DFT results

DFT (PBEsol) run on thallium cadmium bismuth chloride (TlCdBiCl6) (P312, no. 149) finished: low-frequency dielectric constant = 11.8
DFT (PBEsol) run on sodium cadmium iridium hydride (NaCdIrH6) (F-43m, no. 216), with the lattice vectors of NaMgIrH6 finished: low-frequency dielectric constant = 15.5
DFT (PBEsol) run on Cs2SrOsO6 (Fm-3m) (remark: doubtful) finished: low-frequency dielectric constant = 15.2
DFT (PBEsol) run on yttrium scandium vanadium oxide (YScV2O8) (I-4, no. 82), +1.5% (001) biaxial strain, out-of-plane dimension fixed finished: low-frequency dielectric constant = 26.5
DFT (PBEsol) run on rubidium lithium bromide (RbLiBr2) (R-3m, no. 166) finished: low-frequency dielectric constant = 10.9
r2SCAN meta-GGA run on CsKRb2Mg4P4 (I4mm, no. 107), +1% equibiaxial strain in (100) finished: low-frequency dielectric constant = 10.5
r2SCAN meta-GGA run on BaPtSeO6 (P312, no. 149) finished: low-frequency dielectric constant = 10.0
r2SCAN meta-GGA run on rutile TiO2 (P42/mnm, no. 136) (remark: doubtful: two programs disagree under PBEsol) finished: low-frequency dielectric constant = 479.7; vs lab value: static permittivity = 173 (rutile, single crystal, along the principal crystal axis)
r2SCAN meta-GGA run on A-type Y2O3 (P-3m1, no. 164), external pressure of 8 GPa finished: low-frequency dielectric constant = 15.8; vs lab value: Y2O3 (cubic, Ia-3) at ambient pressure: static permittivity = 15
r2SCAN meta-GGA run on KN3 (R-3m) finished: low-frequency dielectric constant = 4.2; vs lab value: KN3 (I4/mcm): static permittivity = 6.9
r2SCAN meta-GGA run on potassium strontium cadmium sulfide (K2SrCd2S4) (C2/m, no. 12) finished: low-frequency dielectric constant = 10.5
DFT (PBEsol) run on Zn2CdS2Se (Cmc21, no. 36) finished: low-frequency dielectric constant = 9.8
DFT (PBEsol) run on Ba2GeO4 (Ama2) finished: low-frequency dielectric constant = 17.6
r2SCAN+D4 run on sodium copper carbide (NaCuC2) (P4/mmm, no. 123), +1% [100] uniaxial strain (remark: doubtful) finished: low-frequency dielectric constant = 6.5
r2SCAN meta-GGA run on sodium lithium silver carbide (Na2LiAg3C6) (R32, no. 155) finished: low-frequency dielectric constant = 5.0
r2SCAN meta-GGA run on RaZrO3 (Pm-3m) finished: low-frequency dielectric constant = 48.0
DFT (PBEsol) run on Al2SSe2 (Imm2, no. 44) finished: low-frequency dielectric constant = 8.7
DFT-LDA run on CdSiN2 (I-42d, no. 122), -2.4% equibiaxial strain in (001) finished: low-frequency dielectric constant = 10.2
r2SCAN+D3(BJ)-ATM run on magnesium cadmium zinc selenide (Mg2CdZnSe4) (P-42m, no. 111) finished: low-frequency dielectric constant = 8.0
DFT (PBEsol) run on GeZrSnO6 (Cm, no. 8) finished: low-frequency dielectric constant = 17.0
r2SCAN meta-GGA run on wurtzite ZnS, sheared by +0.75% between the [0001] and [1-100] axes finished: low-frequency dielectric constant = 8.4; vs lab value: unstrained ZnS (phase not stated): static permittivity = 8.7
r2SCAN+D3(BJ) run on hafnium titanium tin carbide (HfTiSn2C4) (P3m1, no. 156) finished: low-frequency dielectric constant = 16.9
r2SCAN meta-GGA run on Cs2KRbCa4Sb4 (I4mm, no. 107), -1% [100] uniaxial strain finished: low-frequency dielectric constant = 11.0
r2SCAN meta-GGA run on barium magnesium zirconium selenide (BaMgZrSe4) (P4/nbm, no. 125), +2.4% equibiaxial strain in (001) finished: low-frequency dielectric constant = 8.1
r2SCAN meta-GGA run on magnesium beryllium fluoride (MgBe2F6) (P-31m, no. 162) finished: low-frequency dielectric constant = 12.0
r2SCAN meta-GGA run on magnesium cadmium zinc selenide (MgCdZnSe3) (P1, no. 1) finished: low-frequency dielectric constant = 8.6
DFT (PBEsol) run on zinc tin fluoride (ZnSnF6) (R-3, no. 148) finished: low-frequency dielectric constant = 6.3
r2SCAN meta-GGA run on cesium lithium fluoride (CsLi2F3) (Immm, no. 71), with the lattice vectors of RbLi2F3 finished: low-frequency dielectric constant = 7.1
DFT (PBEsol) run on strontium aluminum tin oxide (SrAl2SnO6) (R3, no. 146) finished: low-frequency dielectric constant = 12.8
DFT (PBEsol) run on Ca4Zn3HgAs4 (P1) (remark: doubtful) finished: low-frequency dielectric constant = 21.3
DFT (PBEsol) run on sodium lithium indium telluride (NaLiIn2Te4) (I-4, no. 82), sheared by +1.5% between the [001] and [100] axes finished: low-frequency dielectric constant = 9.6
DFT (PBEsol) run on MgBe4S2Se3 (R3m, no. 160) finished: low-frequency dielectric constant = 7.9